{"formula": "Ca3BiP", "sg": "Pm-3m", "xc": "r2SCAN+rVV10", "mean Ca Bader volume [Å³]": 16.3, "mean Bi Bader volume [Å³]": 70.0, "mean P Bader volume [Å³]": 37.3}
{"formula": "Cl4H4NTl", "sg": "I41/a, No. 88", "xc": "r2SCAN+rVV10", "mean Tl Bader volume [Å³]": 20.3, "mean N Bader volume [Å³]": 14.8, "mean H Bader volume [Å³]": 2.9, "mean Cl Bader volume [Å³]": 33.0}
{"formula": "Nb5GaSi2 (niobium gallium silicide)", "sg": "I4/mcm, No. 140", "xc": "r2SCAN", "mean Nb Bader volume [Å³]": 16.0, "mean Ga Bader volume [Å³]": 18.1, "mean Si Bader volume [Å³]": 16.6}
{"formula": "Ho-Co-In compound Ho8CoIn3", "sg": "P63mc, No. 186", "xc": "r2SCAN", "mean Ho Bader volume [Å³]": 20.8, "mean Co Bader volume [Å³]": 31.0, "mean In Bader volume [Å³]": 39.9}
{"formula": "AuCl2Cs4I", "sg": "I4/mmm, No. 139", "xc": "r2SCAN+rVV10", "mean Cs Bader volume [Å³]": 40.9, "mean Au Bader volume [Å³]": 50.0, "mean I Bader volume [Å³]": 57.3, "mean Cl Bader volume [Å³]": 43.7}
{"formula": "RbAgPuCl6 (rubidium silver plutonium chloride)", "sg": "P-31c, No. 163", "xc": "r2SCAN+U", "mean Rb Bader volume [Å³]": 29.2, "mean Ag Bader volume [Å³]": 19.7, "mean Pu Bader volume [Å³]": 18.1, "mean Cl Bader volume [Å³]": 33.9}
{"formula": "Rh-Pt-Sn compound RhPtSn2", "sg": "P-3m1, No. 164", "xc": "r2SCAN", "mean Rh Bader volume [Å³]": 19.1, "mean Pt Bader volume [Å³]": 22.5, "mean Sn Bader volume [Å³]": 18.4}
{"formula": "Ag5Br4Cl2", "sg": "C2/m, No. 12", "xc": "r2SCAN+rVV10", "mean Ag Bader volume [Å³]": 20.4, "mean Br Bader volume [Å³]": 31.8, "mean Cl Bader volume [Å³]": 23.2}
{"formula": "Cu3PS4", "sg": "I-42m, No. 121", "xc": "r2SCAN", "mean Cu Bader volume [Å³]": 13.3, "mean P Bader volume [Å³]": 11.7, "mean S Bader volume [Å³]": 21.4}
{"formula": "Nb-Cu compound Nb5Cu", "sg": "Cmmm, No. 65", "xc": "r2SCAN", "mean Nb Bader volume [Å³]": 17.2, "mean Cu Bader volume [Å³]": 16.1}
{"formula": "CsTlFeBr4", "sg": "P21/m", "xc": "r2SCAN+U+rVV10", "mean Cs Bader volume [Å³]": 39.2, "mean Tl Bader volume [Å³]": 31.6, "mean Fe Bader volume [Å³]": 13.8, "mean Br Bader volume [Å³]": 39.1}
{"formula": "La-Rh-Ir compound La7Rh4Ir", "sg": "Cm, No. 8", "xc": "r2SCAN", "mean La Bader volume [Å³]": 25.1, "mean Rh Bader volume [Å³]": 31.5, "mean Ir Bader volume [Å³]": 32.4}
{"formula": "BaNiO6Se2", "sg": "C2/c, No. 15", "xc": "r2SCAN+U", "mean Ba Bader volume [Å³]": 25.0, "mean Ni Bader volume [Å³]": 10.3, "mean Se Bader volume [Å³]": 14.7, "mean O Bader volume [Å³]": 15.9}
{"formula": "La2Ni3Zn2", "sg": "C2/m", "xc": "r2SCAN", "mean La Bader volume [Å³]": 22.0, "mean Ni Bader volume [Å³]": 17.0, "mean Zn Bader volume [Å³]": 16.3}
{"formula": "Np2VCl8", "sg": "C2/m", "xc": "r2SCAN+U+rVV10", "mean Np Bader volume [Å³]": 20.0, "mean V Bader volume [Å³]": 11.8, "mean Cl Bader volume [Å³]": 28.0}
{"formula": "Pd-Pt-Cu-Ag compound PdPtCuAg", "sg": "R3m, No. 160", "xc": "r2SCAN", "mean Pd Bader volume [Å³]": 15.8, "mean Pt Bader volume [Å³]": 17.0, "mean Cu Bader volume [Å³]": 11.3, "mean Ag Bader volume [Å³]": 15.0}
{"formula": "Ba-Mg-Zn compound Ba6Mg5Zn", "sg": "Cmmm, No. 65", "xc": "r2SCAN", "mean Ba Bader volume [Å³]": 35.9, "mean Mg Bader volume [Å³]": 45.6, "mean Zn Bader volume [Å³]": 43.1}
{"formula": "Ba6Bi3O2", "sg": "I4/mmm", "xc": "r2SCAN+rVV10", "mean Ba Bader volume [Å³]": 29.6, "mean Bi Bader volume [Å³]": 61.2, "mean O Bader volume [Å³]": 18.9}
{"formula": "V3C2 (vanadium carbide)", "sg": "Cmcm, No. 63", "xc": "r2SCAN", "mean V Bader volume [Å³]": 8.9, "mean C Bader volume [Å³]": 10.8}
{"formula": "Nb-Pd compound NbPd8", "sg": "I4/mmm, No. 139", "xc": "r2SCAN", "mean Nb Bader volume [Å³]": 12.2, "mean Pd Bader volume [Å³]": 15.4}
{"formula": "Sr(H2S)(SH)2", "sg": "Pmc21", "xc": "r2SCAN+rVV10", "mean Sr Bader volume [Å³]": 19.0, "mean H Bader volume [Å³]": 6.1, "mean S Bader volume [Å³]": 29.8}
{"formula": "VCrRuGe", "sg": "F-43m", "xc": "r2SCAN", "mean V Bader volume [Å³]": 9.9, "mean Cr Bader volume [Å³]": 11.2, "mean Ru Bader volume [Å³]": 17.1, "mean Ge Bader volume [Å³]": 14.3}
{"formula": "AgHg2GaF8", "sg": "C2/m", "xc": "r2SCAN", "mean Ag Bader volume [Å³]": 20.8, "mean Hg Bader volume [Å³]": 18.7, "mean Ga Bader volume [Å³]": 6.5, "mean F Bader volume [Å³]": 14.0}
{"formula": "CdAl3(BO3)4", "sg": "R32", "xc": "r2SCAN", "mean Cd Bader volume [Å³]": 13.8, "mean Al Bader volume [Å³]": 3.2, "mean B Bader volume [Å³]": 1.4, "mean O Bader volume [Å³]": 12.6}
{"formula": "RbHgPuTe3 (rubidium mercury plutonium telluride)", "sg": "P21/m, No. 11", "xc": "r2SCAN+rVV10", "mean Rb Bader volume [Å³]": 29.6, "mean Hg Bader volume [Å³]": 26.6, "mean Pu Bader volume [Å³]": 23.2, "mean Te Bader volume [Å³]": 46.2}
{"formula": "Fr4HfSe4 (francium hafnium selenide)", "sg": "I-42m, No. 121", "xc": "r2SCAN+rVV10", "mean Fr Bader volume [Å³]": 46.0, "mean Hf Bader volume [Å³]": 15.1, "mean Se Bader volume [Å³]": 47.0}
{"formula": "Mg3O8P2", "sg": "P-1, No. 2", "xc": "r2SCAN", "mean Mg Bader volume [Å³]": 4.9, "mean P Bader volume [Å³]": 2.7, "mean O Bader volume [Å³]": 15.1}
{"formula": "Ca-La-Ni compound Ca2LaNi2", "sg": "C2/c, No. 15", "xc": "r2SCAN", "mean Ca Bader volume [Å³]": 18.6, "mean La Bader volume [Å³]": 30.6, "mean Ni Bader volume [Å³]": 28.0}
{"formula": "Ti5TaFe4", "sg": "P4/mmm", "xc": "r2SCAN", "mean Ti Bader volume [Å³]": 9.8, "mean Ta Bader volume [Å³]": 21.9, "mean Fe Bader volume [Å³]": 16.4}
{"formula": "U2TiS5 (uranium titanium sulfide)", "sg": "Pnma, No. 62", "xc": "r2SCAN", "mean U Bader volume [Å³]": 19.4, "mean Ti Bader volume [Å³]": 9.5, "mean S Bader volume [Å³]": 22.0}
{"formula": "La-Co-Rh-Ir compound La8CoRh2Ir", "sg": "P2/m, No. 10", "xc": "r2SCAN", "mean La Bader volume [Å³]": 31.3, "mean Co Bader volume [Å³]": 29.4, "mean Rh Bader volume [Å³]": 36.0, "mean Ir Bader volume [Å³]": 39.2}
{"formula": "Ba5Ga2As", "sg": "I4/mcm", "xc": "r2SCAN", "mean Ba Bader volume [Å³]": 34.6, "mean Ga Bader volume [Å³]": 40.7, "mean As Bader volume [Å³]": 49.9}